Calculated properties

| crystal | symmetry | case | theory | remark | result |
|---|---|---|---|---|---|
| bare tetragonal SrTiO3(001), TiO2-ended | - | ordered monolayer of the phosphonic acid C8H19O3P (R-PO(OH)2 → RPO3H* + H*, R = octyl, H* on a surface anion), 4.95 molecules per nm², 3 per cell | optB88-vdW on rev-vdW-DF2 geometries | not checked against measurements; a proton has passed between the heads, so the equation gives their average form | monolayer formation energy per molecule from the uncoated substrate and the vapor (negative values favorable) -3.47 eV |
| B3-type ZnO:Sn with cation-site occupancies of 2.08% Sn and 2.08% compensating vacancies | - | stress-free, one quasi-random Zn46SnO48 cell | PBEsol | not checked against measurements | relative energy (wurtzite phase = 0) 23.0 meV per formula unit |
| bare wurtzite ZnO(10-10) | - | ordered monolayer of the phosphonic acid C11H25O4P (R-PO(OH)2 → RPO3H* + H*, R = 11-hydroxyundecyl, H* on a surface anion) | r2SCAN+rVV10 on rev-vdW-DF2 geometries | this kind of calculation missed its lab check; at one density or more, a proton has passed between the heads, so the equation gives their average form; at one density or more, protons moved, so the layer isn't quite the equation's product | surface coverage that minimizes the energy per molecule (out of 2.39, 2.98 and 3.98) 2.39 molecules/nm² |
| Si(110), with one H on each top Si atom | - | reaction Si-H* + Si2Cl6 → Si-Si(SiCl3)Cl2* + HCl (ligand exchange on a hydrogen-ended surface; SiCl3 = trichlorosilyl), 1.25 nm² cell | transition-state theory on r2SCAN+rVV10 | not checked against measurements | log10 of the number of barrier crossings per second per free site from the gas at 1 Torr and 100 °C -28.7; log10 of the number of barrier crossings per second per free site from the gas at 1 Torr and 200 °C -22.5; log10 of the number of barrier crossings per second per free site from the gas at 1 Torr and 300 °C -18.4; log10 of the number of barrier crossings per second per free site from the gas at 1 Torr and 400 °C -15.6; log10(k_f/s⁻¹) at 100 °C starting from the adsorbed pre-reaction complex -20.8; log10(k_f/s⁻¹) at 200 °C starting from the adsorbed pre-reaction complex -13.7 |
| unsupported 6-cation-layer Hf0.5Zr0.5O2 (001) slab cleaved from the monoclinic P21/c phase | - | Hf and Zr in alternate planes, 2×1 cell, bare, doped with 1 Si for Hf per 53 Å² cell, dopants in the second cation layer at the face with the lower vacuum level before doping | r2SCAN on r2SCAN+rVV10 geometries | not checked against measurements | energy of solution of silicon from α-cristobalite, releasing monoclinic HfO2 1.261 eV per Si; Δ(ΔE_vac) on doping (higher minus lower vacuum-level face of the undoped film) -0.07 eV |
| sinoite (disilicon dinitride oxide) | - | substitutional C impurity at the N site complexed with a substitutional B impurity at the Si site, charge -1, spin 1/2, about C1 symmetry, nucleus: Si with 1 O at 1.64 Å, 2 N at 1.73 to 1.74 Å and 1 C at 1.81 Å, 1.81 Å from the atom with the most spin | r2SCAN on HSE06 geometries | the isotropic part lacks core polarization | ²⁹Si isotropic hyperfine coupling constant 40.5 MHz; anisotropic part b of the silicon-29 hyperfine interaction (where A∥ = a + 2b) -2.01 MHz |
| amorphous Ga-Zn mixed oxide with a molar Ga-to-Zn ratio of 1:2 | - | Zn atom (bonded to 4 O at 1.90 to 2.00 Å), defect-free, quenched sample 3 | r2SCAN | such values missed their lab check; a learned potential made the glass | ⁶⁷Zn C_Q 18.5 MHz; η (EFG) 0.69 |
| rutile titanium dioxide | No. 136 | H in an interstitial position complexed with a substitutional Ga impurity at the Ti site, charge -1, spin 1/2, about C1 symmetry, nucleus: O with 3 Ti at 1.86 to 2.04 Å, 2.04 Å from the atom with the most spin | HSE06 | - | Fermi contact hyperfine coupling a_iso of ¹⁷O 5.91 MHz; anisotropic part b of the ¹⁷O hyperfine interaction (A∥ = a_iso + 2b) -2.77 MHz; N↑ − N↓ in the atom's Voronoi cell 0.015 electrons; PAW-sphere s spin population of the atom -0.001 electrons; spin-up minus spin-down p occupation in the atom's PAW sphere -0.008 electrons |
| the first intermediate in the aqueous cleavage of the Si-Sb bond of SiF3-SbH2 (a cluster model of antimony-doped silicon) by OH⁻ | - | 3 further explicit waters, etchant at 1 mol/L, associative path; at this point: adduct | B3LYP-D4/C-PCM | - | Si–Sb(leaving group) distance 2.611 Å; new-bond length d(Si–O) 1.674 Å; ∠(new bond, bond to LG) 126 ° |
| Mo(C6H6)* → Mo* + C6H6* on the Mo(321) surface | - | - | harmonic transition-state theory on optB88-vdW//rev-vdW-DF2 | the same calculation in rev-vdW-DF2 missed its lab check on barriers; an adsorbate's ring lies on the surface, and has nearly left its metal | lg(k_fwd/s⁻¹) at 200 °C 8.9; lg(k_fwd/s⁻¹) at 300 °C 9.7; lg(k_fwd/s⁻¹) at 400 °C 10.2 |
| bilayer of α-In2Se3-type In2S3 (fourfold side up) on α-In2Se3-type In2S3 (fourfold side down) in AbBcA AcBbA stacking | - | at -4% biaxial strain, sites lettered from the bottom, anions in capitals | optB86b-vdW | not checked against measurements; a layer's own planes slip at some shifts, so it may keep its form only by symmetry | stacking energy ΔE_stack relative to the AbBcA BaCcB registry 80.44 meV per unit cell; interlayer spacing d (between the facing atomic planes) 3.640 Å |
| bare amorphous-InGaZnO4 surface | - | band of the Ga-O stretch of O bonded to Al and Ga (mixed with the Al-O stretch of O bonded to Al and Ga; one mode per cell) at the reacting site after the step AlMe2* → AlMe* + Me* (earlier: AlMe3 monomer dissociates at its bond to Me), 1.2 nm² cell | rev-vdW-DF2 | such values missed their lab check in r2SCAN+rVV10; one small patch, and a learned potential made the glass; the product may have lower forms | vibrational frequency in the harmonic approximation 510 cm^-1 |